First-principles data

Formula & Symmetry & Theory & Result \\
\hline
NdCrB4 & Pbam & r2SCAN & V_zz at the Cr nucleus 2.61 ×10²¹ V/m²; EFG asymmetry parameter η at the Cr site 0.38; size of the Cr NMR quadrupolar coupling C_Q 9.48 MHz; highest Cr NQR frequency 4.85 MHz \\
RbNpS2 & P63/mmc & r²SCAN+rVV10 & conduction-band density-of-states effective mass 0.75 m_e; effective density of states for electrons at T = 300 K 1.6e+19 per cm³; energy separation to the next conduction band of the same spin 0.23 eV; energy separation to the opposite-spin conduction band minimum 0.49 eV; m_h* 1.1 m_e; hole DOS effective mass 2.1 m_e \\
Mn2Ti3V(PO4)6 & P1 & r²SCAN+U & stiffness coefficient c44 63.1 GPa; stiffness coefficient c55 59.5 GPa; stiffness coefficient c66 57.0 GPa; stiffness coefficient c14 2.4 GPa; stiffness coefficient c15 -6.5 GPa; stiffness coefficient c16 2.4 GPa \\
BaCu3V2O8(OH)2 & P-1 & r²SCAN+U & onset of opposite-spin states below the top of the valence band 0.01 eV; opposite-spin conduction band edge above the CBM 0.06 eV \\